Crystal, Space group, Method, Shear modulus of elasticity [GPa], Young's modulus E [GPa], Lateral contraction ratio ν, Crystal density [g/cm3], Bulk modulus under hydrostatic loading [GPa], Universal anisotropic index, experimental value
triclinic C24H27N3O8SZn, "P1, No. 1", r2SCAN+rVV10, 7.9, 20.8, 0.32, 1.66, 14.8, 5.4, -
willemite (Zn2SiO4), -, r²SCAN, 35.8, 98.7, 0.38, 4.26, 137, 0.63, "density 4 g/cm³ (willemite, specific gravity of mineral)"
monoclinic C6H4N10S2Zn, "C2/c, No. 15", r2SCAN+rVV10, 5.7, 15.2, 0.34, 1.99, 11.7, 7.8, -
ScIr3Al2, P4/mmm, r²SCAN, 90.1, 238, 0.32, 12.9, 221, 1.9, -
hexagonal LaIn3, "P6_3/mmc, No. 194", r²SCAN, 29.0, 74.2, 0.28, 7.40, 55.1, 0.53, -
rhombohedral Sc4PdPt2Ag, "R-3m, No. 166", r²SCAN, 40.2, 109, 0.36, 8.96, 128, 0.22, -
Heusler LuNi2Sn, -, r²SCAN, 46.1, 124, 0.34, 10.7, 132, 0.03, -
monoclinic Ca6TeSe5, "C2/m, No. 12", r2SCAN+rVV10, 35.1, 85.6, 0.22, 3.94, 51.2, 0.40, -
rhombohedral Co2ZnSn4, "R-3m, No. 166", r²SCAN, 46.6, 120, 0.29, 8.20, 95.8, 0.31, -
orthorhombic La3Cu3Zn8, "Immm, No. 71", r²SCAN, 25.0, 67.5, 0.35, 7.23, 74.4, 0.90, -
orthorhombic CoIrO4, "Cmmm, No. 65", r2SCAN+U, 84.1, 218, 0.30, 8.37, 173, 2.2, -
triclinic Ba2VO2F5, "P-1, No. 2", r²SCAN, 17.9, 47.7, 0.33, 4.70, 42.6, 3.4, -